Simulation summary

formula	space group	case	method	remark	top zone-centre optical mode [cm⁻¹]
ordered In0.2Al0.8Sb	R3m	-	r2SCAN meta-GGA	without LO-TO splitting	328
Sc2Ru2Al	Immm	-0.8% biaxial strain in the (001) plane	r2SCAN meta-GGA	without LO-TO splitting	378
Hf2V2CN3	P4/mmm	-	DFT (PBEsol)	without LO-TO splitting	711
CdSnS2	P4/mmm	in the unit cell of CdPbS2	HSE06 hybrid DFT	without LO-TO splitting	160
Heusler HfCo2Ga	-	-	PET-OMat-S (machine-learned potential)	without LO-TO splitting	208
Sc2NiBi	Amm2	-	PET-OMat-S (machine-learned potential)	without LO-TO splitting	214
Hf2NbIn	P4/mmm	-	MACE-MPA-0 (machine-learned potential)	without LO-TO splitting	162
Ni5PdCu2	I4/mmm	-	EAM (force field)	without LO-TO splitting	304
ordered MgGe0.5Si0.5N2	I-4	-	DFT (PBEsol)	without LO-TO splitting	807
ordered ZnS0.5Te0.5	P3m1	ε_biax = -1.2% in the (11-20) plane	Stillinger-Weber (force field)	without LO-TO splitting	448
YAu5As	P4/mmm	-	MACE-MPA-0 (machine-learned potential)	without LO-TO splitting	146
Sc2GeS4	C2/m	-	DFT (PBEsol)	without LO-TO splitting	332
CuZn2GaTe4	I-42m	-	HSE06 hybrid DFT	without LO-TO splitting	203
TaPd4	I4/m	-	r2SCAN meta-GGA	without LO-TO splitting	202
Al4TeSeS2	R3m	at 1 GPa	r2SCAN+D3(BJ)	without LO-TO splitting	477
Cd2In2O5	R3m	-	r2SCAN meta-GGA	without LO-TO splitting	593
GaAlS2Se	Cm	-	DFT-LDA	without LO-TO splitting	496
MgLaScCd	F-43m	uniaxially strained by +1% along [100]	SevenNet-0 (machine-learned potential)	without LO-TO splitting	154
CaCdGa3	I-4m2	-	r2SCAN meta-GGA	without LO-TO splitting	247
Be3Hg2ZnSe6	P3m1	-	r2SCAN meta-GGA	without LO-TO splitting	557
Sr2Zn2GeSn	P-6m2	-	DFT (PBEsol)	without LO-TO splitting	217
LiHgCl3	C2/m	-	rVV10	without LO-TO splitting	307
AgAlS2	Pna21	-	r2SCAN+D4	without LO-TO splitting	468
NaRb2TlF6	R-3	ε_biax = -0.75% in the (0001) plane	DFT (PBEsol)	without LO-TO splitting	467